First-principles data

Crystal & Symmetry & Case & Functional & Remark & Electron affinity [eV] \\
\hline
WMoS$_{2}$Te$_{2}$ & - & neutral sulfur antisite on the tellurium site (next to 2 Mo and 1 W) in a sheet, calculated in a cell of 36 atoms & DFT-PBEsol & doubtful & 3.3 \\
In3PAs2 & I-4m2 & (100) surface, 8.5 Å film & DFT-PBEsol & - & 4.1 \\
beryllium diphosphide (BeP$_{2}$) & P2$_{1}$/c, #14 & (001) surface, slab thickness = 10.3 Å & DFT-PBEsol & - & 4.9 \\
LiInS2 & Pna21 & (100) surface, 10.3 Å film & DFT-HSE06 & - & 3.8 \\
iron difluoride (FeF$_{2}$) & C2/m, #12 & (110) surface, slab thickness = 12.0 Å & DFT-r2SCAN & not the ground state & 3.8 \\
MgPbBr$_{4}$ & P2/m, #10 & freestanding sheet, 1 monolayer & r2SCAN+D3(BJ) & - & 3.4 \\
(010) GaAlBAs$_{3}$ surface & Cm, #8 & slab thickness = 7.5 Å & DFT-r2SCAN & - & 4.4 \\
(100) BaAgVTe$_{3}$ surface & P2$_{1}$/m, #11 & slab thickness = 7.8 Å & HISS & - & 3.8 \\